First-principles data

compound & system & functional & remark & weight of the assigned motion in the band [%] \\
\hline
hydroxylated (101) face of α-cristobalite SiO$_{2}$ with 4.9 OH nm⁻² present as single silanols & band of the rock of CH3 bonded to C (mixed with the rock of CH3 bonded to N; the highest in wavenumber of 3 such; 4 modes per cell) at the reacting site after the step O-H* + Hf(NEtMe)4 → O-Hf(NEtMe)3* + HNEtMe, simulation cell of 1.6 nm² & r2SCAN+rVV10 & the product may have lower forms & 36 \\
hydroxylated α-Al$_{2}$O$_{3}$(0001) with a bridging OH density of 15.3 nm⁻² & band of the bend of OH bonded to two Al and Hf (the lower in wavenumber of 2 such; 2 modes per cell) at the reacting site after the step O-H* + HfCl4 → O-HfCl3* + HCl, simulation cell of 1.4 nm² & r2SCAN+rVV10 & the product may have lower forms & 77 \\